band alignment (HSE06, as a correction to r2SCAN+rVV10) predicts that an O$_{4}$PbU(010) slab (Pbcm, no. 57) (against: TiO2) has a barrier for electrons from rutile TiO2 by HSE06 of 2.06 eV, a barrier for holes from rutile TiO2 by HSE06 of -2.39 eV and a limiting barrier from rutile TiO2 by HSE06 of -2.39 eV.

r2SCAN meta-GGA gives a Ta$_{2}$W$_{3}$(105) slab (I4/mmm, no. 139) a surface energy of 3.21 J/m2.